Q: What does PBEsol at r2SCAN's lattice give for the nitrogen-magnesium pair (N(O)–Mg(Hf)) in monoclinic HfO2 (charge state 0, 3-fold coordinated O site, C1 symmetry)?
A: The length of the defect's N-O bond is 1.374 Å.

Task: estimate the PBEsol at r2SCAN's lattice result for a nitrogen interstitial defect in β-Ga2O3 (space group C2/m) (Cs-symmetric center with net charge -1 at a 3-coordinated oxygen position).
Answer: length of the defect's N-O bond 1.418 Å